Computed values

DD-RSH-CAM gives B on Se's site in Ge4SeS3 (P-1) (an ordered alloy) (remark: this charge state isn't settled) a distance from the B atom to its nearest neighbour, S (charge +1) of 1.83 Å, a displacement of the B atom from the lattice site (charge +1) of 2.15 Å, a distance from the B atom to its nearest neighbour, Ge (charge -1) of 2.04 Å, a displacement of the B atom from the lattice site (charge -1) of 0.40 Å, a distance from the B atom to its nearest neighbour, Ge (charge -3) of 2.10 Å and a displacement of the B atom from the lattice site (charge -3) of 0.19 Å.

r2SCAN+rVV10 predicts that B on the S site in CdI2-type HfS2 has a distance from the B atom to its nearest neighbour, S (charge +5) of 1.83 Å, a displacement of the B atom from the lattice site (charge +5) of 2.91 Å, a distance from the B atom to its nearest neighbour, S (charge +3) of 1.94 Å, a displacement of the B atom from the lattice site (charge +3) of 2.32 Å, a distance from the B atom to its nearest neighbour, S (charge +1) of 1.92 Å and a displacement of the B atom from the lattice site (charge +1) of 1.98 Å.